When a (001) film of Cu2Al (about 8 Å thick ({0001} on the underlying hexagonal axes)) is calculated with TM, the density of states N(E) averaged over approximately EF ± 0.2 eV is 0.382 states/eV per atom. We ran MS2 on tetragonal Zr2TaGe2 (space group P4/mbm, #127) and found that its computed energy band gap is 0.00 eV. When a (110)-oriented tetragonal V5Mo4Rh surface (space group P4/mmm, #123) (d_slab = 8.6 Å) is calculated with PET-OMat-S (machine-learned potential), the γ_surf is 2.53 J/m^2. When triclinic Bi3Sb9Se10Cl2Te6 (space group P1, #1) (pair arrangement: intermediate) is calculated with DFT (LDA) (remark: doubtful: it includes the strain energy of another functional's geometry), the defect pairing energy (negative when pairing is favourable) is 0.079 eV.